Simulation summary

Calculations on CHCHCC* dissociation to CHCHC* + C* on β-Mo2N(001) (Mo/N termination) with rev-vdW-DF2 (remark: this method missed its lab check; a much lower path may exist) yield an activation energy (Ea) relative to the adsorbed reactant state of 1.24 eV. With r2SCAN+rVV10//rev-vdW-DF2, we obtain for the reaction CH3C(O)2CHC(CH3)O* → acac* + O* on Cu(111) (acac: acetylacetonate) (remark: the same calculation in rev-vdW-DF2 missed its lab check) an activation energy (Ea) relative to the adsorbed reactant state of 0.32 eV. With RPBE//rev-vdW-DF2, we obtain for the reaction Pt(CH3)2(cod)* → Pt(CH3)(cod)* + CH3* on Si-terminated PtSi(011) (axes b < a < c) (cod: 1,5-cyclooctadiene) (remark: it probably has a faster way to split; DFT didn't follow the whole path) an activation energy (Ea) relative to the adsorbed reactant state of 0.42 eV and an Ea,app (from the gas-phase reactant) of 0.20 eV. Calculations on HCHO* → HCO* + H* on the Si-terminated TaSi2(10-12) surface with RPBE//rev-vdW-DF2 (remark: the surface itself rearranges) yield an activation energy (Ea) relative to the adsorbed reactant state of 1.11 eV and an Ea,app (from the gas-phase reactant) of -0.03 eV.